First-principles data

- SrPbTi2O6 (Imm2), +1.5% axial strain in the [001] direction: r²SCAN electron effective mass m* 0.82 m_e
- In3Al3P2As4 (Cm): PBEsol+D3 electron effective mass m* 0.08 m_e
- BiGaO3 (R3c), -0.75% isotropic strain within the (0001) plane: PBEsol electron effective mass m* 0.59 m_e
- Cd2BeSeTe2 (P3m1): revPBE+D3(BJ) electron effective mass m* 0.11 m_e
- BaSrHfTiO6 (Pmmm), -1.5% axial strain in the [001] direction: PBE (remark: doubtful: the result may have an error that comes from the set-up or the analysis) electron effective mass m* 0.68 m_e
- In3TeSeS (Cm): PBE+D3(BJ) electron effective mass m* 0.10 m_e
- orthorhombic CrVO4 (Cmcm): r²SCAN (remark: not the ground state) electron effective mass m* 2.04 m_e
- HfZr3S8 (P1), -1.6% uniaxial strain along [100]: PBE electron effective mass m* 0.64 m_e
- HfZrO4 (Pc), +1% isotropic strain within the (100) plane: PBEsol electron effective mass m* 1.28 m_e
- HfTi2ZrO8 (Pmm2): PBEsol electron effective mass m* 0.72 m_e
- YAlPAs (Pmm2): PW91 electron effective mass m* 0.43 m_e
- fluorite-type MgF2: PBEsol electron effective mass m* 0.50 m_e
- SnSiO4 (Cmmm), +3% shear strain between [010] and [100]: PBE electron effective mass m* 0.27 m_e
- Sr2AlTaO6 (P4/mmm): revPBE (remark: doubtful) electron effective mass m* 0.43 m_e
- Ge2Si (Pmn21): LDA electron effective mass m* 0.26 m_e
- MgZn3O4 (Pmm2), -0.75% isotropic strain within the (001) plane: SCAN electron effective mass m* 0.24 m_e